Calculated properties

| compound | case | theory | remark | log10 of the site-normalized net reaction rate in s⁻¹ at 150 °C, with competing channels neglected | log10 of the site-normalized net reaction rate in s⁻¹ at 250 °C, with competing channels neglected | log10 of the site-normalized net reaction rate in s⁻¹ at 350 °C, with competing channels neglected |
|---|---|---|---|---|---|---|
| amorphous SiO2 with 4.1 OH per nm² | reaction O-[C4H12NSi]* + RuCp2 → O-Ru(C5H5)* + [C4H12NSi]C5H5 (RuCp2 = bis(cyclopentadienyl)ruthenium) at a full inhibitor layer of bis(dimethylamino)dimethylsilane (bound by SiMe2(NMe2)2 + H* → SiC4H12N* + C2H7N; 2.1 per nm²), less one molecule per cell,, 1.45 nm² cell, gas at 10 Pa | transition-state theory on rev-vdW-DF2//r2SCAN+rVV10 | not checked against measurements; a higher saddle may lie on the way; from a constrained structure, not a true saddle; one patch of a glass that a learned potential made; the reference layer relaxed to a lower form; the slab has a lower form; with estimated vibrations | -36.9 | -30.0 | -25.3 |